PBE0@PBE predicts that the (1 1 1) surface of vacancy-ordered double perovskite rubidium hexabromostannate(IV) (18.4 Å slab) has a calculated lowest direct bandgap of 3.223 eV.

DFT (PBE) predicts that the point defect Mg_Li in NiCu2Li (P4/mmm) (sublattice concentration 1/8) (remark: doubtful: it includes the strain energy of another functional's geometry) has a ΔE_sub of -0.01 eV.

DFT (PBE) gives an ordered Hf0.5Zr0.5O2(1 0 0) slab (I-4m2) (6.0 Å slab) an electron affinity χ of 2.76 eV.

hybrid DFT (HSE06) gives LaYGeI2 (R3m) a calculated lowest direct bandgap of 0.887 eV.